Simulation summary

We ran PBEsol + Landauer transport on substitutional Cu (Si site) at the (101) twin boundary of NiSi in the MnP structure (solute coverage 1.98 atoms/nm²) (remark: the same calculation in r2SCAN missed its lab check on pure metals' clean boundaries; a lower structure may exist; may not be converged) and found that its segregation-induced change in GB specific resistance is 0.68 fΩ m², its resistance-area product is 2.28 fΩ m², its ⟨R⟩, average electron reflection probability is 59.1 % and its specific Landauer conductance (per unit area) is 0.2589 ×10¹⁵ S/m². When a shorted capacitor of wurtzite GaN (0001) between N-ended VN(111) electrodes (8 cation planes thick, rock-salt VN strained to fit the film, abrupt single-domain model) is calculated with PBEsol with a finer k-mesh on r²SCAN+rVV10 geometries (remark: the same calculation in HSE06 missed its lab check; an electrode reconstructed; sensitive to spin; in GaN, electron barriers came out too high and hole barriers too low), the electron Schottky barrier height with polarization pointing away from the interface is 0.64 eV, the φBn at the interface where P points from the film into the electrode is 0.88 eV, the hole barrier height for polarization directed away from the interface is 1.28 eV and the p-type SBH (polarization into the interface) is 1.04 eV. We ran HSE06 on r²SCAN geometries on an O atom (bonded to 3 Ga; 2.73 Å from the defect) at an O vacancy (charge 0; the missing O was bonded to 1 Ga and 2 Zn; nearest metals Zn at 1.3 Å, Ga at 1.6 Å, Zn at 2.2 Å, Zn at 3.4 Å and Ga at 3.4 Å) in amorphous gallium zinc oxide with an atomic Ga:Zn ratio of 1:2 (remark: such values missed their lab check; a learned potential made the glass) and found that its electric quadrupole coupling constant C_Q of the O-17 nucleus is 5.08 MHz. We ran rev-vdW-DF2 on the band of the O-H stretch of weakly hydrogen-bonded OH bonded to Ga and In (one mode per cell) at the reacting site before the step O-H* + O-Si(SiCl3)Cl2* → (O)2Si(SiCl3)Cl* + HCl (earlier: Si2Cl6 binds at O-H and loses Cl as HCl; SiCl3 = trichlorosilyl) on amorphous InGaZnO4 with 6.9 OH per nm² (1.2 nm² cell) (remark: not checked against measurements; one small patch, and a learned potential made the glass) and found that its out-of-plane IR intensity per cell is 47 km/mol. We ran RPBE on Cu diffusion along the coincidence interface of Ir(111) with N-terminated TiN(111) (matched at 16:13 surface cells, rotated by 13.9°, TiN strained by 0.8% and 0.8%) (remark: the same calculation in r2SCAN missed its lab check; an idealized interface) and found that its energy barrier for Cu interstitial or interstitialcy migration along [1̄01] is 1.58 eV and its energy barrier for Cu interstitial or interstitialcy migration along [12̄1] is 1.58 eV. We ran HSE06 hybrid DFT on the Al_Mg–V_Mg center in magnesia (Fm3̄m) (charge +1, spin 1, about C2v symmetry, nucleus: O with 6 Mg at 2.08 to 2.16 Å, 2.93 Å from the atom with the most spin, mean of 4 alike) and found that its l = 1 component of the spin population in the atom's PAW sphere is 0.026 electrons. When wurtzite AlN with Mg on 25% of the cation sites and Zr on 25% of the cation sites, with the dopants confined to every second basal plane (stress-free, Al24Mg12Zr12N48 cell) is calculated with r²SCAN+rVV10, the mass density is 3.843 g/cm³, the effective polar phonon frequency for E ⊥ c is 558 cm^-1 and the effective frequency of polar phonons polarised along c is 494 cm^-1. We ran r²SCAN+rVV10 on diamond(111), with one H on each top C atom, after adsorbing 13.7 H per nm² (surface unit cell of 0.88 nm²) (remark: a rebuilt layer, which a real surface needn't reach; from a provisional projection) and found that its ⟨ICOHP⟩ of intact C–C back bonds, before modification, surface C sites taking up 1 added H is -10.64 eV and its post-modification mean ICOHP of surviving C-C back bonds at surface C bonded to 1 added H is -10.91 eV. When F on O's site next to Ga on Al's site in theta-Al2O3 (C2/m) (charge 0, spin 1/2, on the Al site with 4 O at a mean 1.77 Å and the O site with 3 Al at a mean 1.83 Å, about Cs symmetry, nucleus: Ga with 3 O at 1.87 to 1.89 Å, part of the defect and with the most spin) is calculated with DD-PBE0 on HSE06 geometries (remark: this charge is never the stable one), the ⁶⁹Ga nuclear quadrupole coupling eQV_zz/h is 14.7 MHz and the local spin population from Voronoi analysis is 0.463 electrons. When Zn on Ga's site next to interstitial Be in wurtzite GaN (P63mc) (charge +1, Cs symmetry, local vibrational mode: the 7th highest of 7, in a phonon gap) is calculated with r2SCAN meta-GGA (remark: its lab check passed, but had no case like this), the harmonic vibrational wavenumber is 445 cm^-1 and the harmonic wavenumber after ¹⁴N → ¹⁵N isotope substitution at an N site 1.75 Å from the defect Be atom is 439 cm^-1. When the reaction Ta(NMe2)5 → Ta(NMe2)4* + NMe2* (dissociative adsorption) on bare (0001) face of low quartz (SiO₂) terminated by siloxane groups (1.44 nm² surface cell) is calculated with rev-vdW-DF2//r²SCAN+rVV10 (remark: not checked against measurements), the reactant Ead (negative for exothermic adsorption) is -0.62 eV. We ran TASK on Al on Si's site near the interface of nitrided SiO2 on the polar faces of 4H-SiC (0.5 Å into the 4H-SiC from interface 1, the Si face, (0001), of 4H-SiC against nitrided SiO2) (remark: one site in one model; shallow levels aren't counted) and found that its equilibrium defect charge for any Fermi-level position in the band gap of 4H-SiC is -1 e. We ran r2SCAN meta-GGA on the Hf_Al–Sr_La center in rhombohedral lanthanum aluminum oxide (charge state 0) and found that its atoms-in-molecules (AIM) charge of one oxygen atom 1.6 Å from the defect's center is -1.46 e, its atoms-in-molecules (AIM) charge of one oxygen atom 1.8 Å from the defect's center is -1.46 e, its atoms-in-molecules (AIM) charge of one oxygen atom 1.9 Å from the defect's center is -1.46 e, its atoms-in-molecules (AIM) charge of one oxygen atom 3.0 Å from the defect's center is -1.57 e, its average net Bader charge of 2 oxygen atoms at a distance of 3.1 Å from the defect centre is -1.56 e and its atoms-in-molecules (AIM) charge of one oxygen atom 3.2 Å from the defect's center is -1.46 e. When monoclinic (P21/c) HfO2 with Y on 6.25% of the cation sites and H on 3.12% of the anion sites (stress-free, one quasi-random Hf30Y2O62H2 cell) is calculated with r²SCAN+rVV10 (remark: not checked against measurements), the BH is 198 GPa and the Hill average of the shear modulus, μH is 99 GPa. We ran binary-encounter-Bethe (BEB) theory on Hartree-Fock orbitals with an ωB97M-V threshold on gaseous GeCl4(py) (name: tetrachloro(pyridine)germanium) (remark: this method missed its lab check) and found that its maximum total electron-impact ionization cross section is 26.0 Å². When an O atom (bonded to 4 Zn; 3.07 Å from the defect) at an O vacancy holding one H (charge +1; as H on metal; the missing O was bonded to 1 In and 3 Zn; nearest metals In at 2.0 Å, Zn at 2.1 Å, Zn at 2.3 Å, Zn at 3.1 Å and Zn at 3.2 Å) in amorphous indium zinc oxide with an atomic In:Zn ratio of 1:5 is calculated with LAK on r²SCAN geometries (remark: such values missed their lab check; a learned potential made the glass), the electric quadrupole coupling constant C_Q of the O-17 nucleus is 1.86 MHz.